DFT results

Task: estimate the r2SCAN result for an O atom (bonded to 2 In and 2 Zn; 2.98 Å from the defect) at an O vacancy holding one H (charge -1; as H on metal; the missing O was bonded to 1 In, 1 Ga and 1 Zn; nearest metals In at 1.6 Å, Ga at 1.7 Å, Zn at 2.5 Å, Zn at 2.7 Å and Ga at 3.7 Å) in InGaZnO4 with an amorphous structure (remark: not checked against measurements; a learned potential made the glass; metals trap two of the electrons, and in HSE06 such forms are almost never as stable as charge +1; without the cell's charged background, about 0.2 eV higher per unit of positive charge; with the core hole its sign may differ).
Answer: initial-state O 1s binding-energy shift (relative to its element's mean in the defect-free film) 0.43 eV and initial-state O 1s binding-energy shift (relative to the same atom without the defect) -0.01 eV

Q: What does r2SCAN give for an O atom (bonded to 1 In and 2 Zn; 3.46 Å from the defect) at an O vacancy (charge 0; the missing O was bonded to 1 Ga and 2 Zn; nearest metals Ga at 1.6 Å, Zn at 1.7 Å, Zn at 1.7 Å, Zn at 3.0 Å and Zn at 3.2 Å) in amorphous In-Ga-Zn oxide (In:Ga:Zn = 5:1:3) (remark: not checked against measurements; a learned potential made the glass; with the core hole its sign may differ)?
A: The initial-state O 1s binding-energy shift (relative to its element's mean in the defect-free film) is -0.57 eV and the initial-state O 1s binding-energy shift (relative to the same atom without the defect) is 0.01 eV.